r2SCAN run on BiSc₆P₂S₃ [C2/m, #12] finished: elastic stiffness C46 = -10.0 GPa
r2SCAN run on Ti2VRu [P4/mmm] finished: mean Bader atomic volume of titanium = 10.8 Å^3, mean Bader atomic volume of vanadium = 17.4 Å^3, mean Bader atomic volume of ruthenium = 21.8 Å^3
r2SCAN run on Rh₄LaO₈ [R3̄m, #166] finished: slope of ln(magnetic moment) vs. ln(volume) = 0.11, modulus of hydrostatic compression = 109 GPa
r2SCAN run on CuCaSrGe₂Si [Fmmm, #69] finished: lightness in the CIE L*a*b* color space = 72, colour parameter a* = -2, b* coordinate in CIELAB colour space = -3, C* = 3